Computed values

PBE predicts that the (0 0 1) surface plane of ullmannite (nickel antimonide sulfide) (6.0 Å film) has a surface formation energy of 0.46 J/m2.